Simulation summary

Formula; Case; Method; Remark; Ligand-uptake reaction energy [eV]
bare α-Al2O3(0001); reaction Al(acnac)2* + Hacnac(g) → Al(acnac)3* + H* (on O) (acnac = 4-iminopent-2-en-2-olate) at a top Al atom (originally bonded to 3 O), 1.37 nm² cell; r2SCAN+rVV10; "not checked against measurements; a state may be metastable; crowded by its periodic images"; -1.72